DFT results

Calculations on BaLaInO4 (barium lanthanum indate) (P2_1/c) with r2SCAN yield a volume of 16.3 Å³/atom. Calculations on Mg14O16SrV (Pmmm) with r2SCAN yield a mean spins with what they induce (V) of 2.97 μB. Calculations on tetragonal palladium difluoride with r2SCAN shifted to the HSE06 gap yield an onset of direct absorption at 1 per μm of 3.64 eV, a theoretical onset above band gap of 0.41 eV, an onset of direct absorption at 10 per μm of 3.69 eV, a direct absorption at 589 nm of 0.00 per μm and an efficiency of an ideal solar cell 0.5 μm thick by direct absorption of 1.1 %. Calculations on CuNa2O6Pt2 (C2/m) with r2SCAN+U yield a volume of 12.0 Å³/atom. With r2SCAN, we obtain for GePtTa (Pnma) a quadrupole coupling size (Ge) of 8.04 MHz and a highest NQR line (Ge) of 1.34 MHz. Calculations on CaGa4Mg (P-6m2) with r2SCAN yield an interband ε2 (3 eV) of 19 and an interband ε2 (5 eV) of 5.8. With r2SCAN, we obtain for Zr2Pd8Si (Immm) a volume of 16.0 Å³/atom. Calculations on AgCuLa2O2Se2 (P-4m2) with r2SCAN yield a mean Bader charge (Ag) of 0.20 e, a mean Bader charge (La) of 2.05 e, a mean Bader charge (Cu) of 0.38 e, a mean Bader charge (O) of -1.35 e and a mean Bader charge (Se) of -0.99 e. Calculations on TiFe2Ir (P4/mmm) with r2SCAN yield a formation energy of -0.37 eV/atom. With r2SCAN, we obtain for Ba4Ce3O10 (I4/mmm) a volume of 18.1 Å³/atom. Calculations on Br6ScU (C2/m) with r2SCAN+rVV10 yield a sizes of spin moments (with spin-orbit coupling, U) of 2.60 μB. With r2SCAN, we obtain for C4IrTi6 (Cmcm) a permittivity at 633 nm (ε1) of 5.0 and a permittivity at 633 nm (ε2) of 18. Calculations on CsZrBS4 (P21/m) with r2SCAN shifted to the HSE06 gap yield a theoretical onset above band gap of 0.24 eV, an onset of direct absorption at 10 per μm of 3.25 eV, a direct absorption at 589 nm of 0.00 per μm and an efficiency of an ideal solar cell 0.5 μm thick by direct absorption of 15.0 %. With r2SCAN, we obtain for Co4Ga5Zn (P4/mmm) a net magnetic moment of 0.00 μB/atom. With r2SCAN, we obtain for Pt5SnP (P4/mmm) an interband ε2 (0.5 eV) of 20, an interband ε2 (0.75 eV) of 36, an interband ε2 (1 eV) of 28, an interband ε2 (1.25 eV) of 28, an interband ε2 (1.5 eV) of 29 and an interband ε2 (2 eV) of 21. Calculations on Cl2F8Sr (I422) with r2SCAN yield a mean electron effective mass of 1.90 m_e.